Computed values

- SrCaPt₂Al [Imm2, #44]: DFT (r2SCAN) formation energy per atom -1.00 eV/atom
- Ag₂GeSiS₄ [Fmm2, #42]: DFT-LDA (remark: doubtful: it includes the strain energy of another functional's geometry) formation energy per atom -0.37 eV/atom
- SrAg₅ [F4̄3m, #216]: MS2 (remark: doubtful: it includes the strain energy of another functional's geometry) formation energy per atom -0.12 eV/atom
- NaAgS [P4/nmm]: PET-OMAD-S (machine-learned potential) formation energy per atom -0.59 eV/atom
- TiIrCoIn [F4̄3m, #216]: DFT (PBEsol) formation energy per atom -0.40 eV/atom
- BaSrZr₂O₆ [R3, #146]: MACE-MPA-0 (machine-learned potential) formation energy per atom -3.33 eV/atom
- ZnGe₄O₉ [C2, #5]: DFT (r2SCAN) formation energy per atom -1.66 eV/atom
- Nb₆CN₅ [Amm2, #38]: N12 formation energy per atom -0.99 eV/atom
- GaAl₂B₂P₅ [R3m, #160]: DFT-LDA (remark: doubtful: it includes the strain energy of another functional's geometry) formation energy per atom -0.28 eV/atom
- K2Ba2BiSb [P-4m2], 2 + 2 superlattice: PET-MAD-S 1.6 (machine-learned potential) formation energy per atom -0.96 eV/atom
- Sr₂IrH₅ [I4mm, #107]: PBEsol+D3(BJ) formation energy per atom -0.67 eV/atom
- InAl₃P₂As₂ [Cmm2, #35]: DFT (r2SCAN) formation energy per atom -0.60 eV/atom